Calculated properties

Task: estimate the rev-vdW-DF2 result for the band of the antisymmetric N-H stretch of hydrogen-bonded NH2 bonded to two Si (one mode per cell) at the reacting site after the step N-MoCl4* + NH3 → N-MoCl3(NH2)* + HCl (earlier: MoCl5 binds at N-H and loses Cl as HCl; one surface proton had also moved) on β-Si3N4(0001) with 6.0 NH2 and 6.0 NH per nm² (1.5 nm² cell) (remark: not checked against measurements; the product may have lower forms).
Answer: infrared intensity (per cell, field normal to the surface) 2.9 km/mol

Q: What does transition-state theory on r2SCAN+rVV10 give for the etch step (*O)2Si(OH)2 + H2O(g) + NH3(g) → (*O)Si(OH)3 + *OH + NH3(g) (H2O breaking the Si-O back bond, with NH3 as the proton's relay) on α-quartz SiO₂(0001) surface with 9.7 geminal OH groups per nm² (in-plane cell area of 1.44 nm²) (remark: this method missed its lab check on barriers; the products lie above the transition state)?
A: The log10 of the rate constant of crossing the barrier in s⁻¹ (from the adsorbed state, 25 °C) is -8.7, the log10 of the rate constant of crossing the barrier in s⁻¹ (from the adsorbed state, 250 °C) is -0.1 and the log10 of the rate constant of crossing the barrier in s⁻¹ (from the adsorbed state, 600 °C) is 4.4.

Task: estimate the r2SCAN meta-GGA result for a Zn atom (bonded to 4 O; 3.82 Å from the defect) at an O vacancy (charge +2; the missing O was bonded to 1 In and 3 Zn; nearest metals Zn at 1.8 Å, Zn at 2.7 Å, In at 3.1 Å, Zn at 3.5 Å and Ga at 3.6 Å) in amorphous phase of In-Ga-Zn-O with 2:1:2 cation stoichiometry (remark: not checked against measurements; a learned potential made the glass; includes a lasting rearrangement of the glass; without the cell's charged background, about 0.2 eV higher per unit of positive charge; with the core hole its sign may differ).
Answer: initial-state Zn 1s binding-energy shift (relative to its element's mean in the defect-free film) -0.28 eV and initial-state Zn 1s binding-energy shift (relative to the same atom without the defect) -0.77 eV

Q: What does ωB97M-V without VV10//ωB97X-D3(BJ) give for gaseous PbOF (name: fluorooxolead)?
A: The dipole moment is 4.71 D.

Task: estimate the transition-state theory on r2SCAN+rVV10 result for the reaction C4H12NSi* + H2 → C4H13NSi + H* at a full inhibitor layer of bis(dimethylamino)dimethylsilane (bound by SiMe2(NMe2)2 + H* → SiC4H12N* + C2H7N; 2.3 per nm²) on hydroxylated monoclinic ZrO2(-111), with 4.5 bridging OH per nm² (1.33 nm² cell, gas at 10 Pa) (remark: this method missed its lab check on layers' densities and losses; a higher saddle may lie on the way).
Answer: Arrhenius activation energy of the reaction from the adsorbed state (250 °C) 1.83 eV, log10 of the prefactor of the reaction from the adsorbed state in s⁻¹ (250 °C) 11.5, log10 of the rate constant of the reaction from the adsorbed state in s⁻¹ (250 °C) -6.2 and log10 of the reaction probability per collision (250 °C) -20.3

Task: estimate the PBE0-D3(BJ)//ωB97X-D3(BJ) result for gaseous Hhfac (name: hexafluoroacetylacetone (enol)).
Answer: vertical ionization energy 10.58 eV and adiabatic ionization energy 10.14 eV

Task: estimate the r2SCAN+rVV10//rev-vdW-DF2 result for the reaction Ta(CH3O)3N* + H* → Ta(CH3O)2N* + CH3OH* on N-terminated ε-TaN(10-11) (remark: the same calculation in rev-vdW-DF2 missed its lab check; the saddle is only one stage's, and another may be higher; DFT didn't follow the whole path).
Answer: activation barrier from the separately adsorbed reactants 2.27 eV

Q: What does HSE06 hybrid DFT give for the Cr interstitial in baddeleyite-type hafnia (minimum-energy geometry along the jump path) (remark: a rival form or path lies close; the supercell may bias an open shell's anisotropy; not checked against measurements)?
A: The lowest principal value of the elastic dipole (positive if it expands the crystal) (charge +3, Fermi level at the valence band top) is -6.3 eV, the middle principal value of the elastic dipole (positive if it expands the crystal) (charge +3, Fermi level at the valence band top) is 14.1 eV and the highest principal value of the elastic dipole (positive if it expands the crystal) (charge +3, Fermi level at the valence band top) is 22.0 eV.